At the r2SCAN level, SiBPN4 (No. 146) shows a largest shear thickness coupling k2 of 0.3 %, a largest clamped film e31f of 0.24 C/m² and a largest harvesting figure of 1.0 GPa. According to r2SCAN, orthorhombic ZnGeN2 (No. 33) has a largest shear thickness coupling k2 of 1.8 %, a largest clamped film e31f of 0.59 C/m² and a largest harvesting figure of 3.6 GPa. According to r2SCAN and HSE06, VCo3Se2S2 (No. 35) has a largest shear thickness coupling k2 of 0.1 %, a largest clamped film e31f of 0.07 C/m² and a largest harvesting figure of 0.05 GPa. At the r2SCAN level, Zn4O3S (No. 121) shows a largest shear thickness coupling k2 of 7.6 %, a largest clamped film e31f of 0.68 C/m² and a largest harvesting figure of 5.2 GPa. According to r2SCAN+U and HSE06, MoGaO4 (No. 109) has a largest shear thickness coupling k2 of 2.2 %, a largest clamped film e31f of 0.84 C/m² and a largest harvesting figure of 2.9 GPa. According to r2SCAN and HSE06, cubic Cu3B7O13Br boracite has a largest shear thickness coupling k2 of 0.9 %, a largest clamped film e31f of 0.62 C/m² and a largest harvesting figure of 1.2 GPa. At the r2SCAN level, BeCdSi2P4 (I-4) shows a largest shear thickness coupling k2 of 0.1 %, a largest clamped film e31f of 0.09 C/m² and a largest harvesting figure of 0.1 GPa. At the r2SCAN+rVV10 and r2SCAN level, GeP2Se6 (R3) shows a largest shear thickness coupling k2 of 0.8 %, a largest clamped film e31f of 0.26 C/m² and a largest harvesting figure of 0.43 GPa. According to r2SCAN, ordered BaHf0.5Zr0.5N2 (No. 99) has a largest shear thickness coupling k2 of 0.0 %, a largest clamped film e31f of 0.01 C/m² and a largest harvesting figure of 0 GPa. At the r2SCAN level, ordered Sr0.5Ca0.5GeN2 (No. 82) shows a largest shear thickness coupling k2 of 23.4 %, a largest clamped film e31f of 2.75 C/m² and a largest harvesting figure of 46.6 GPa. According to r2SCAN+rVV10 and r2SCAN, In2ZnS4 (No. 160) has a largest shear thickness coupling k2 of 5.4 %, a largest clamped film e31f of 0.20 C/m² and a largest harvesting figure of 0.39 GPa. According to r2SCAN, RbBe2(BO3)F2 (R32) has a largest shear thickness coupling k2 of 0.0 %, a largest clamped film e31f of 0.04 C/m² and a largest harvesting figure of 0.03 GPa. According to r2SCAN, LiBO2 (I-42d) has a largest shear thickness coupling k2 of 4.1 %, a largest clamped film e31f of 1.22 C/m² and a largest harvesting figure of 17.0 GPa. At the r2SCAN+rVV10 and r2SCAN level, Ag3SbSe2S2 (C2) shows a largest shear thickness coupling k2 of 4.1 %, a largest clamped film e31f of 0.44 C/m² and a largest harvesting figure of 1.7 GPa. At the r2SCAN level, AlNi2Zr2Sb (No. 122) shows a largest shear thickness coupling k2 of 0.3 %, a largest clamped film e31f of 0.25 C/m² and a largest harvesting figure of 0.28 GPa. According to r2SCAN+U and HSE06, SnHfMnO6 (No. 102) has a largest shear thickness coupling k2 of 0.1 %, a largest clamped film e31f of 0.16 C/m² and a largest harvesting figure of 0.17 GPa. At the r2SCAN level, Sr6Ta2O11 (P1) shows a largest shear thickness coupling k2 of 0.6 %, a largest clamped film e31f of 0.23 C/m² and a largest harvesting figure of 0.37 GPa. According to r2SCAN+rVV10 and r2SCAN, Al3AgAs2Te2 (No. 115) has a largest shear thickness coupling k2 of 0.0 %, a largest clamped film e31f of 0.05 C/m² and a largest harvesting figure of 0 GPa. At the r2SCAN level, BiCaO3 (No. 146) shows a largest shear thickness coupling k2 of 5.8 %, a largest clamped film e31f of 1.12 C/m² and a largest harvesting figure of 7.6 GPa. According to r2SCAN+rVV10 and r2SCAN, Al3AsSe3 (No. 8) has a largest shear thickness coupling k2 of 0.9 %, a largest clamped film e31f of 0.14 C/m² and a largest harvesting figure of 0.28 GPa. At the r2SCAN level, Ti6Sr2O11N2 (No. 8) shows a largest shear thickness coupling k2 of 2.2 %, a largest clamped film e31f of 0.92 C/m² and a largest harvesting figure of 2.9 GPa. According to r2SCAN, TiIn2MgO6 (No. 146) has a largest shear thickness coupling k2 of 7.7 %, a largest clamped film e31f of 1.07 C/m² and a largest harvesting figure of 7.3 GPa. According to r2SCAN+U+rVV10 and HSE06, Re2VO9 (No. 36) has a largest shear thickness coupling k2 of 2.1 %, a largest clamped film e31f of 0.25 C/m² and a largest harvesting figure of 1.3 GPa. According to r2SCAN and HSE06, YGd7O12 (No. 24) has a largest shear thickness coupling k2 of 0.0 %, a largest clamped film e31f of 0.00 C/m² and a largest harvesting figure of 0 GPa. At the r2SCAN level, ordered Mg0.5Zn0.5Co2S4 (No. 216) shows a largest shear thickness coupling k2 of 0.4 %, a largest clamped film e31f of 0.17 C/m² and a largest harvesting figure of 0.26 GPa. According to r2SCAN, Bi4Ni4Zr2Hf (No. 121) has a largest shear thickness coupling k2 of 0.2 %, a largest clamped film e31f of 0.16 C/m² and a largest harvesting figure of 0.12 GPa. According to r2SCAN, Lu3Y13O24 (C2) has a largest shear thickness coupling k2 of 0.0 %, a largest clamped film e31f of 0.03 C/m² and a largest harvesting figure of 0.01 GPa. According to r2SCAN and HSE06, La3FeGaS7 (P63) has a largest shear thickness coupling k2 of 20.1 %, a largest clamped film e31f of 1.47 C/m² and a largest harvesting figure of 9.3 GPa. According to r2SCAN, InScBi2O6 (No. 146) has a largest shear thickness coupling k2 of 53.1 %, a largest clamped film e31f of 5.26 C/m² and a largest harvesting figure of 47.6 GPa. According to r2SCAN+rVV10 and r2SCAN, AlPSe3S (No. 1) has a largest shear thickness coupling k2 of 1.0 %, a largest clamped film e31f of 0.21 C/m² and a largest harvesting figure of 0.6 GPa. According to r2SCAN+U and HSE06, NiRhNbO6 (P42nm) has a largest shear thickness coupling k2 of 2.4 %, a largest clamped film e31f of 2.29 C/m² and a largest harvesting figure of 10.3 GPa. According to r2SCAN, Mg2VO7P (No. 8) has a largest shear thickness coupling k2 of 20.8 %, a largest clamped film e31f of 1.73 C/m² and a largest harvesting figure of 19.1 GPa.